First-principles data

Compound  Symmetry  Case  Method  Remark  Isotropic hyperfine parameter a(⁹³Nb) [MHz]
zinc-blende GaP  F-43m  Nb on Ga's site, charge +1, spin 1/2, about D2d symmetry, nucleus: Nb with 4 P at 2.42 Å, part of the defect and with the most spin  HSE06  transition-metal guests' couplings missed their lab check; much of the isotropic part may be the PAW potential's error; the PAW potential put a test molecule's isotropic part far off; the orbital term is left out, and may be large  -83.7
monoclinic HfO2  P21/c  Nb on Hf's site next to a vacancy of O, charge -3, spin 1, on the O site with 3 Hf at a mean 2.08 Å, about C1 symmetry, nucleus: Nb with 4 O at 2.10 to 2.24 Å and 1 Hf at 2.78 Å, part of the defect and with the most spin  DD-PBE0 on HSE06 geometries  transition-metal guests' couplings missed their lab check; the ground state is unsure; much of the isotropic part may be the PAW potential's error; the PAW potential put a test molecule's isotropic part far off; the orbital term is left out, and may be large  -42.7